In$_{2}$GaAlS$_{6}$ (P-6m2, No. 187)
functional: PBE
energy of formation: -0.59 eV/atom

Tm6Ni13Cu4 (Im-3m)
functional: PBE
energy of formation: -0.38 eV/atom

AgVP2 (R-3m)
functional: TPSS
remark: doubtful: it includes the strain energy of another functional's geometry
energy of formation: -0.17 eV/atom

CsEuI$_{3}$ (P6$_{3}$/mmc, No. 194)
functional: PBE+U
energy of formation: -1.85 eV/atom

SnZnSe2 (I4/mcm)
functional: PET-OMAD-S (machine-learned potential)
remark: doubtful
energy of formation: -0.05 eV/atom

RbLuAsI (R3m, No. 160)
functional: PBEsol
energy of formation: -1.19 eV/atom

Bi2TiAlO6 (P4/mmm)
functional: PBEsol
energy of formation: -2.11 eV/atom

RbCaInP$_{2}$ (P-4m2, No. 115)
functional: PBE
energy of formation: -0.61 eV/atom